Calculated properties

Compound & Space group & System & expt. & Method & Result \\
\hline
Sr-Pd-Au compound SrPdAu4 & P-6m2, hexagonal & - & - & GGA-PBEsol & lowest optical phonon at the zone centre (negative if imaginary) 51.47 cm⁻¹; resistivity from phonons at 300 K (in the basal plane) 12.49 μΩ cm; resistivity from phonons at 300 K (along c) 9.528 μΩ cm; electron-phonon coupling constant λ 0.211; electrons' mean free path at 300 K 17.78 nm \\
Ag2CaSnCl6 & R3 & on the lattice of Ag2PbSnCl6 & - & GGA-PBEsol & lowest optical phonon at the zone centre (negative if imaginary) 31.03 cm⁻¹; mean electronic relative permittivity 4.037; long-wavelength refractive index (mean over directions) 2.009; birefringence (extraordinary less ordinary index) -0.060 \\
Zr3TiC & Pm-3m & - & - & HSEsol+SOC & lowest optical phonon at the zone centre (negative if imaginary) 129.1 cm⁻¹ \\
aluminum nitride AlN & - & (11-20) biaxial strain, ε = -0.75% & unstrained AlN (P63mc): thermal conductivity 285 W/(m K) (300 K), thermal conductivity 260 W/(m K) (ceramic, >99.8% purity) & GGA-PBEsol & lowest optical phonon at the zone centre (negative if imaginary) 235.1 cm⁻¹; mean lattice thermal conductivity at 300 K 326.0 W/(m K); lattice thermal conductivity across the c axis at 300 K 335.5 W/(m K); lattice thermal conductivity along the c axis at 300 K 307.0 W/(m K); mean lattice thermal conductivity at 300 K with a single isotope of each element 326.4 W/(m K) \\
Hf-Ga compound HfGa5 & Cmmm, orthorhombic & constrained to the HfAl5 lattice & - & HSE & lowest optical phonon at the zone centre (negative if imaginary) 49.70 cm⁻¹ \\
Ti-Zn-Al compound Ti3ZnAl2 & Cmmm, orthorhombic & - & - & GGA-PBEsol & lowest optical phonon at the zone centre (negative if imaginary) 160.8 cm⁻¹; electron-phonon coupling constant λ 0.400; electrons' mean free path at 300 K 4.435 nm \\
LiBSe2 & I-42d & at 4.5 GPa & - & GGA-PBEsol & lowest optical phonon at the zone centre (negative if imaginary) 83.97 cm⁻¹; mean electronic relative permittivity 6.610; long-wavelength refractive index (mean over directions) 2.571; birefringence (extraordinary less ordinary index) -0.023 \\
zinc zirconium oxide Zn6ZrO8 & Fm-3m, cubic & - & - & rigid-ion Morse (force field) & lowest optical phonon at the zone centre (negative if imaginary) 55.49 cm⁻¹ \\